Computed values

1. amorphous In-Zn-O with In:Zn = 1:3, O atom (bonded to 3 Zn; 3.50 Å from the defect) at an O vacancy holding one H (charge -1; as H on metal; the missing O was bonded to 4 Zn; nearest metals Zn at 1.3 Å, Zn at 1.7 Å, Zn at 1.7 Å, Zn at 2.8 Å and In at 3.3 Å): HSE06 on r2SCAN geometries (remark: such values missed their lab check; a learned potential made the glass; it may ionize in a larger cell; metals trap two of the electrons, and in HSE06 such forms are almost never as stable as charge +1; includes a lasting rearrangement of the glass) NQCC C_Q for ¹⁷O 4.57 MHz
2. Na3Hg2 in P42/mnm, r2SCAN structure: r2SCAN with spin–orbit coupling + Boltzmann transport with a constant mean free path (remark: the same calculation in r2SCAN missed its lab check; so anisotropic that a polycrystal's value can lie far from the mean) Hall carrier concentration nH at 295 K (from the magnitude of the mean RH) 1.60 ×10²² cm⁻³, carrier Hall mobility normalised to a mean free path of 1 nm at 295 K 1.24 cm2/V·s
3. substitutional C at a top-layer Si site of the Si-terminated C54-TiSi₂(111) surface, C relaxes to an off-site position, axes chosen so that a < b < c: rev-vdW-DF2 (remark: this method missed its lab check on pure metals; the clean surface is partly reconstructed) ΔEf(C_Si) vs. CH₄(g) − 2 H₂(g) and solid Si 2.26 eV, solute segregation energy (zero at the corresponding site 4.4 Å deep, negative where this site is more stable) -1.60 eV
4. Hf₀.₅Zr₀.₅O₂:(Ga,F) in the polar Pca2₁ phase, 6.25% cation-site Ga and 3.12% anion-site F, stress-free cell, one SQS of composition Hf₁₅Zr₁₅Ga₂O₆₂F₂, uniform +P to -P reversal, polar ↔ spacer layers: HSE06 on r2SCAN+rVV10 geometries (remark: not checked against measurements; may be too low, as this method's own top may lie elsewhere; another path to the same state is lower) polarization switching barrier 48.3 meV per formula unit
5. the reaction iPr-dad* → CH3CH(CH3)NCHCNCH(CH3)CH3* + H* on Si-terminated NiSi2(111), iPr-dad: 1,4-diisopropyl-1,4-diazabutadiene: r2SCAN+rVV10//rev-vdW-DF2 (remark: the same calculation in rev-vdW-DF2 missed its lab check) forward barrier Ea,fwd, referenced to the adsorbed reactant 1.18 eV, transition-state energy relative to the gas-phase reactant -1.81 eV
6. single gas-phase pair of neutral Ti atoms, lowest electronic state identified: scalar-relativistic r2SCAN E_HOMO at R = 1.8 Å -3.34 eV
7. the reaction CH2C* → CH2* + C* on Mo(110): r2SCAN+rVV10//rev-vdW-DF2 (remark: the same calculation in rev-vdW-DF2 missed its lab check) forward barrier Ea,fwd, referenced to the adsorbed reactant 1.17 eV
8. Langmuir–Hinshelwood reaction of Ru(acac)2 with atomic oxygen to give Ru(CH₃C(O)CHC(CH₂)O)(acac)* and OH* on the Ru(101̄1) facet, acac: acetylacetonate: rev-vdW-DF2 (remark: this method puts whole depositions too far uphill) surface reaction energy ΔE, each adsorbate in its own cell -0.13 eV
9. HCl adsorbed on Cl-terminated Si(100)-(2×1) with one Cl per dimer atom, intact molecule, surface coverage 0.85 nm^-2: RPA+rSE@PBEsol//r2SCAN+rVV10 (remark: not checked against measurements) adsorption energy, defined as E(adsorbate/surface) − E(surface) − E(free adsorbate) -0.16 eV
10. Si dangling bond (backed by three O) with added H near the interface of SiO2 on Si0.75Ge0.25(110) strained to Si, 4.3 Å into the a-SiO₂ from interface 2: r²SCAN (remark: one site in one model; a lower structure may be missing; the same calculation in HSE06 missed its lab check) binding energy (positive if bound) relative to interstitial H 5.2 Å into the amorphous SiO2 (Fermi level at the VBM of Si0.75Ge0.25) 2.83 eV, binding energy (positive if bound) relative to interstitial H 5.2 Å into the amorphous SiO2 (Fermi level at mid-gap of Si0.75Ge0.25) 3.38 eV, binding energy (positive if bound) relative to interstitial H 5.2 Å into the amorphous SiO2 (Fermi level at the CBM of Si0.75Ge0.25) 3.67 eV
11. β-Si₃N₄(0001) terminated with 6.0 OH nm⁻² and 6.0 NH nm⁻², ordered monolayer of the aminosilane C14H16F17NSi (O-H* + R-SiMe2(NMe2) → O-SiMe2R* + HNMe2, R = 1H,1H,2H,2H-perfluorodecyl), coverage 2 molecules nm⁻², 1 per surface cell: BEEF-vdW on rev-vdW-DF2 geometries (remark: this kind of calculation missed its lab check; such changes were mostly too negative) work function change upon coating (vacuum level shift, no band bending) -0.12 eV
12. 3R-stacked bilayer WS₂ (AbA BcB), biaxial strain ε = -2%, site order: bottom to top, uppercase = anion: optB86b-vdW (remark: not checked against measurements; sensitive to the choice of valence shells) vdW gap d_vdW (atomic plane to atomic plane) 3.097 Å